crystal; case; theory; remark; transition level above valence band of ZnO (+3/+2) [eV]
O vacancy with added 2 H near the interface of amorphous Al2O3 on ZnO(11-20); 0.5 Å into the ZnO from interface 1; TASK; "one site in one model; one charge is only metastable; the passivant doesn't stay bonded at the defect; the same calculation in HSE06 missed its lab check"; -0.80